Within HSE06 on r²SCAN+rVV10 geometries, calcium and hafnium co-doped AlN, hexagonal BN-like polymorph with planarity enforced, 16.7% and 16.7% of cation sites respectively (pinned to the wurtzite polymorph's (0001) surface mesh, biaxial in-plane strain of +2%, cation disorder from a single Al₃₂Ca₈Hf₈N₄₈ SQS) (remark: not checked against measurements) is found to have a VBM relative to the wurtzite film's VBM (anion-aligned) of 0.43 eV and a conduction-band minimum (CBM) position vs. that of the WZ film, with energies lined up at the anions of -0.57 eV. Within HSE06 on r²SCAN+rVV10 geometries, layered hexagonal (held flat) GaN with Lu on 33.3% of the cation sites (clamped to the wurtzite phase's (0001) plane at +1% biaxial strain, one quasi-random Ga32Lu16N48 cell) (remark: not checked against measurements) is found to have a VBM relative to the wurtzite film's VBM (anion-aligned) of 0.72 eV and a conduction-band minimum (CBM) position vs. that of the WZ film, with energies lined up at the anions of 0.23 eV.